Simulation summary

Pt₅Se₆Te₄ in P1̄, P substitutional on Se (PSe) (site 2 of 3), 1/12 substitution; rVV10; electronic DOS in a window of about ±0.4 eV centered on the Fermi energy 0.339 states/eV per atom
Mn₃ZnF₈ in C222, neutral F vacancy (VF) (site 2 of 3), supercell of 36 atoms; HLE17 (remark: not the ground state); total magnetic moment per cell 43.99 Bohr magnetons; largest single-site spin moment (m_max) 4.728 Bohr magnetons
CrSb₃S₈ in R3̄m; vdW-DF-C09; magnetic moment 0.13 μ_B/atom
Na2AgPO4 in I-42m, (100) surface, 7.2 Å film; r2SCAN meta-GGA; surface energy 0.96 J/m2
Na2CdMnCl6 in R3, neutral Na vacancy (site 1 of 2), 30-atom cell; PBEsol+DMFT; maximum PM-phase persistent d-shell moment 4.864 Bohr magnetons; largest instantaneous d-shell magnetic moment 4.878 Bohr magnetons
SiGe in Pmm2, Co substitutional on Si (CoSi) (site 3 of 5), 1/16 substitution; r2SCAN meta-GGA; energy of substitution 1.75 eV
Ti₃In₂ in R3̄m, (101̄1) slab, 11.7 Å slab; MACE-MPA-0 (machine-learned potential); surface energy 1.27 J/m2
CrOF3 in P41; HSE06 hybrid DFT; computed widest gap in the density of states around E_F 4.100 eV; computed HOMO-LUMO gap 4.100 eV; largest single-site spin moment (m_max) 0.939 Bohr magnetons
Ta₁₀Ga₆C in P3̄1m, Pb substitutional on Ga (PbGa), 1/12 substitution; vdW-DF3-opt2; electronic DOS in a window of about ±0.4 eV centered on the Fermi energy 0.443 states/eV per atom
V₃Mo₈ in C2/m; SevenNet-l3i5 (machine-learned potential) (remark: without LO-TO splitting); maximum zone-center phonon frequency (no LO-TO splitting) 217 cm^-1
infinite-layer CaCuO₂, W substitutional on Ca (WCa), 1/8 substitution; DFT (PBEsol); energy of substitution 3.71 eV
FeRuCo4Ga8 in P4/mmm; r2SCAN meta-GGA (remark: doubtful); spin polarization near E_F -22.80 %; FeCo₂Ga₄–RuCo₂Ga₄ mixing energy (I4/mmm endmembers as reference) -1.602 meV per atom
La₂Ir₃CoSi₄ in P4̄m2, neutral Si vacancy (VSi) (next to 2 Co, 2 Ir and 1 Si), supercell of 30 atoms; HISS; electronic DOS in a window of about ±0.4 eV centered on the Fermi energy 0.327 states/eV per atom
Pt₃Pd₂, thin (110)-oriented layer, ~8 Å thick ({100} of the parent cubic lattice); r2SCAN meta-GGA; vacuum work function 5.41 eV
InGa₂AlO₆ in C2/c, (001) slab, 10.4 Å slab; r2SCAN+rVV10; electron affinity (EA) 4.80 eV
Ta₄VN₅ in P6̄m2, neutral B interstitial defect (Bᵢ), 40-atom simulation cell, with respect to the elemental phases; HSE06 hybrid DFT (remark: doubtful: it includes the strain energy of another functional's geometry); formation energy E_f 4.34 eV
BaIrIn₂ in R3m; N12; electronic DOS in a window of about ±0.4 eV centered on the Fermi energy 0.584 states/eV per atom
Sr2Pd4ZnSi3 in P-4m2, Sb substituting for Si (4-fold site), 1 in 12; r2SCAN meta-GGA; energy of substitution -0.43 eV
In4GaAs3Sb2 in Cm, (010) surface, 4.4 Å film; N12-SX; electron affinity (EA) 3.22 eV
PbSnS₂ in P1̄, Sb substitutional on Sn (SbSn), 1/8 substitution; r2SCAN meta-GGA (remark: doubtful: the cells may differ in a second way, such as a distortion that only some of them made, so their differences needn't come from the stated change); energy of substitution 0.77 eV
AsS₂ in C2, 2D sheet, 1 ML; r2SCAN+D3(BJ); E_vac − E_VBM 5.90 eV
Pb₂SnSSe₂ in Imm2, (100) slab, 6.3 Å slab; DFT (PBEsol); electron affinity (EA) 4.28 eV
ScZrZn₂, thin (010)-oriented layer, approximately 14 Å thick, {110} in cubic notation, with lutetium replacing the outermost scandium; DFT (PBEsol); vacuum work function 3.88 eV
W₄Mo₃ in R3m, (112̄0) slab, 6.7 Å slab; HSE06 hybrid DFT; electronic DOS in a window of about ±0.2 eV centered on the Fermi energy 0.643 states/eV per atom